Computed values

Formula; Space group; Case; Method; Remark; Result
clean Ru(0001); -; triethylaluminium adsorbed, 1.01 nm² surface unit cell; optB88-vdW//r²SCAN+rVV10; not checked against measurements; molecular adsorption energy (negative if bound) -2.32 eV
the reaction CCN* → CN* + C* on Ni/Si-terminated NiSi(111); -; -; rev-vdW-DF2; "not checked against measurements; the surface itself rearranges"; reaction energy (each species adsorbed separately) 0.81 eV
adsorbate-free anatase TiO2(101); -; "etch step *TiF2 + HF(g) → *TiF2-F + H (on 1 O) (HF splitting its H-F bond; once the site has reacted with 2 HF), surface unit cell of 1.16 nm²"; transition-state theory on RPBE//r²SCAN+rVV10; "not checked against measurements; a lower path may exist"; "log10 of the rate of crossing the barrier in s⁻¹ (from the gas at 1 Torr, per free site, 25 °C) -1.9; log10 of the rate of crossing the barrier in s⁻¹ (from the gas at 1 Torr, per free site, 250 °C) 0.0; log10 of the rate of crossing the barrier in s⁻¹ (from the gas at 1 Torr, per free site, 600 °C) 1.0; log10 of the rate constant of crossing the barrier in s⁻¹ (from the adsorbed state, 25 °C) 5.4; log10 of the rate constant of crossing the barrier in s⁻¹ (from the adsorbed state, 250 °C) 8.4"
ordinary-density a-SiO2 constructed with a bond-switching algorithm; -; reaction Si-O + H2O → Si-OH + H-O of one molecule with one Si-O bond, one bond chosen for product stability, 1.64 Å long, coordination 4 O at the attacked Si and 2 Si at the leaving O, angle at that O 143°; r²SCAN on r²SCAN+rVV10 geometries; "not checked against measurements; the glass is a bond-switching model"; energy of the molecule beside the bond before it reacts (relative to the free gas and the empty glass) -0.14 eV
amorphous WO3 with 4.1 OH per nm² (a model of tungsten's native oxide); -; reaction O-H* + MoCl5 → O-MoCl4* + HCl, 1.46 nm² cell, gas at 10 Pa; transition-state theory on rev-vdW-DF2//r²SCAN+rVV10; "not checked against measurements; one patch of a glass that a learned potential made"; "Arrhenius activation energy of desorption of the gaseous product (250 °C) 0.26 eV; log10 of the rate constant of desorption of the gaseous product in s⁻¹ (250 °C) 12.4"
gas-phase ligand-exchange reaction MoOCl3 + SiH(CH3)3 → MoH(O)Cl2 + SiCl(CH3)3; -; -; ωB97M-V//ωB97X-D3(BJ); not checked against measurements; "reaction enthalpy at 298 K -35.0 kJ/mol; Gibbs energy of reaction at 100 °C and 1 bar -34.5 kJ/mol; Gibbs energy of reaction at 200 °C and 1 bar -34.9 kJ/mol; Gibbs energy of reaction at 300 °C and 1 bar -35.4 kJ/mol; Gibbs energy of reaction at 400 °C and 1 bar -36.1 kJ/mol"
polar orthorhombic (Pca21) HfO2 with Al on 6.25% of the cation sites and compensating vacancies on 1.56% of the O sites, with the dopants filling adjacent cation planes in turn, normal to the polar phase's b axis; -; stress-free, Hf30Al2O63 cell, uniform polarization reversal with the polar and spacer layers swapping roles; r²SCAN+rVV10; another path to the same state is lower; "volume per cation site (at the transition state) 34.68 Å³; calculated band gap (at the transition state) 4.4 eV"
aqueous [Ru(CH3S)(H2O)5]²⁺ ion; -; "octahedral, doublet, ligand bound by 1 thiol S; ligand, in any protonation state: methanethiolate"; B3LYP-D4/C-PCM with no outer waters; -; highest harmonic wavenumber 3804 cm-1
SiMe3(NMe2) adsorbed on hydroxylated monoclinic ZrO2(-111), with 4.5 bridging OH per nm²; -; intact molecule, surface coverage 0.75 nm^-2; RPA+rSE@PBEsol//r²SCAN+rVV10; "not checked against measurements; a bond of the surface opens"; adsorption energy (negative if bound) -0.96 eV
H diffusion toward the bulk at the Rh(111) surface; -; H coverage 14.2 nm⁻² (8 per cell), least strongly bound atom, lowest-energy adsorption site → lowest-energy subsurface site (depth ≤ 2.15 Å), others stay on the surface; r²SCAN+rVV10 on rescaled rev-vdW-DF2 geometries; "not checked against measurements; the slab may have a lower magnetic state"; overall barrier (without zero-point energy) 0.86 eV
CH3CH2CH3_ads → CH3CHCH3_ads + H_ads on silicon-terminated NiSi2(111); -; -; harmonic transition-state theory on RPBE//rev-vdW-DF2; the reactant is unbound in this method, so this means little; "log10 of the forward rate constant in s⁻¹ (200 °C) -5.6; log10 of the forward rate constant in s⁻¹ (300 °C) -2.5; log10 of the forward rate constant in s⁻¹ (400 °C) -0.4"
Cl on O's site in amorphous InGaZnO4 (cooled at 3 K/ps); -; at an O site originally bonded to Zn at 1.98 Å, In at 2.15 Å, In at 2.17 Å, In at 2.19 Å, Fermi level at the conduction band minimum, against ½Cl2 and ½O2; HSE06; "a learned potential made the glass; not checked against measurements; one site in one model; includes a lasting rearrangement of the glass"; formation energy (charge -1) 3.99 eV
neutral Au atom interacting with a neutral Tl atom in vacuum; -; lowest state found, head-on (180° c.m. scattering), c.m. energies; scalar-relativistic ωB97M-V; not checked against measurements; "distance of closest approach (at 300 eV) 1.061 Å; distance of closest approach (at 1000 eV) 0.803 Å; distance of closest approach (at 3000 eV) 0.602 Å"
layered hexagonal (held flat) GaN with Zn on 25% of the cation sites and Nb on 12.5% of the cation sites; -; stress-free, one quasi-random Ga30Zn12Nb6N48 cell; r²SCAN+rVV10; not checked against measurements; "lattice constant a 3.355 Å; lattice constant c 4.704 Å"
free-standing Hf0.5Zr0.5O2 slab (parent phase: polar orthorhombic Pca21, orientation: (010), cation layers: 5); -; polar axis along c, alternating Hf and Zr planes, clean surfaces; r²SCAN+rVV10; not checked against measurements; "polar displacement in the film's middle as a share of the bulk's (along the bulk's direction) 105 %; polar displacement of the cations relative to the anions in the film's middle (in-plane magnitude) 0.303 Å; polar displacement of the cations relative to the anions in the film's middle (out-of-plane magnitude) 0.001 Å"
amorphous In-Ga-Zn oxide (In:Ga:Zn = 1:2:1); -; "O atom (bonded to 2 Ga and 1 Zn; 3.20 Å from the defect) at interstitial H (charge -1; as a hydroxyl; nearest metals Ga at 2.3 Å, Zn at 2.3 Å, In at 2.6 Å, Ga at 2.8 Å and Ga at 3.0 Å)"; r2SCAN; "not checked against measurements; a learned potential made the glass; it may ionize in a larger cell; metals trap two of the electrons, and in HSE06 such forms are almost never as stable as charge +1; without the cell's charged background, about 0.2 eV higher per unit of positive charge; with the core hole its sign may differ"; "initial-state O 1s binding-energy shift (relative to its element's mean in the defect-free film) 0.24 eV; initial-state O 1s binding-energy shift (relative to the same atom without the defect) 0.10 eV"
the aqueous oxidation of the In-As bond of In(OH)2(H2O)-AsH2 (a cluster model of InAs) by HO2⁻; -; 3 further explicit waters, etchant at 1 mol/L, multistep oxidation; ωB97M-V/SMD//B3LYP-D4; "this method missed its lab check; the change with temperature is unreliable; probably too high, as this functional overestimates saddles with a long O-O bond; the metal has fewer neighbors than in many solids, so may react far more easily than its film; the metal may hold too few waters; ωB97M-V's barriers on metals are below measured ones"; "Gibbs energy barrier at 80 °C (largest rise from the reactants or any minimum reached first) 114.0 kJ/mol; log10 of the Eyring rate per bond in s⁻¹ (80 °C, 1 mol/L of etchant) -4.0"
gas-phase reaction Si(OtBu)4 + H2S → Si(OtBu)3(SH) + tBuOH; -; -; transition-state theory on ωB97M-V; "not checked against measurements; the barrier from the reactants' complex may be much higher"; "log10 of the rate per molecule in s⁻¹ under 100 Pa of the co-reactant (200 °C) -17.0; log10 of the rate per molecule in s⁻¹ under 100 Pa of the co-reactant (300 °C) -13.6; log10 of the rate per molecule in s⁻¹ under 100 Pa of the co-reactant (400 °C) -11.3"
beta-Si3N4; P63/m; O on N's site next to P on Si's site, charge +1, spin 1/2, on the N site with 3 Si at a mean 1.73 Å, about Cs symmetry, nucleus: N with 3 Si at 1.74 to 1.75 Å, 2.61 Å from the atom with the most spin; HSE06; this charge is never the stable one; net p spin on the atom (in its PAW sphere) 0.036 electrons
the reaction Co(CO)4* → Co(CO)3* + CO* on Si-terminated CoSi2(111) precovered with 3.6 CO per nm²; -; 1.12 nm² cell; optB88-vdW//rev-vdW-DF2; "the same calculation in rev-vdW-DF2 missed its lab check on clean surfaces' barriers; the barrier may be far too high, as the top wasn't joined to the reactant; no saddle, as the path falls straight to the products"; "energy of the proposed path's top above the adsorbed reactant 0.19 eV; energy of the proposed path's top relative to the gas-phase reactant -1.52 eV"
initially clean Pt(110) after adsorption of 6.9 Cl atoms per nm²; -; surface unit cell of 0.87 nm²; r²SCAN+rVV10; "its electronic state is in doubt; r2SCAN+rVV10's magnetism here may be an artefact"; "mean Bader charge before the modification (surface Pt bonded to 1 Cl of the added atoms) -0.03 e; mean Bader charge after the modification (surface Pt bonded to 1 Cl of the added atoms) 0.17 e; mean length of the intact back bonds to Pt before the modification (surface Pt bonded to 1 Cl of the added atoms) 2.706 Å; mean length of the intact back bonds to Pt after the modification (surface Pt bonded to 1 Cl of the added atoms) 2.732 Å"
beta-Ga2O3; C2/m; Si on Ga's site next to interstitial O, charge 0, spin 1/2, on the Ga site with 4 O at a mean 1.84 Å, about C1 symmetry, nucleus: Si with 5 O at 1.69 to 1.76 Å, part of the defect, 1.7 Å from the atom with the most spin; PBEsol on HSE06 geometries; this charge is never the stable one; net spin on the atom (in its Voronoi cell) -0.009 electrons
α-Al2O3(0001) (hydroxylated, bridging OH: 15.3 nm⁻²); -; band of the antisymmetric Si-H stretch of SiH3 bonded to O (2 modes per cell) at the reacting site after the step O-H* + SiH3(NSi2H6) → O-SiH3* + disilazane, 1.4 nm² supercell; rev-vdW-DF2; the product may have lower forms; mean length of the stretching bonds 1.499 Å
monoclinic hafnium oxide; P21/c; Sr_Hf defect, M_tot = 1 μ_B at q = -1, M_tot = 0 μ_B at q = -2; HISS; "one charge is never the lowest (negative U); such barriers missed their lab check, and real ones can be far lower"; "classical capture barrier from the configuration-coordinate curves (electron capture at charge -1) 1.25 eV; Marcus capture barrier (electron capture at charge -1) 1.81 eV"